According to r2SCAN+rVV10, an O atom (bonded to 3 Ir of the surface) of reacted RuO4 (split into O3Ru (on Ir) and O (on Ir)) on pristine iridium (111) substrate (coverage 0.98 per nm²) (remark: other products may be lower) has a shortest O–Ir bond length to the surface of 2.02 angstrom, a d_max(O–Ir_surf) of 2.07 angstrom and a height z (z = 0 at the top heavy atom of the adsorbate-free surface) of 1.3 angstrom.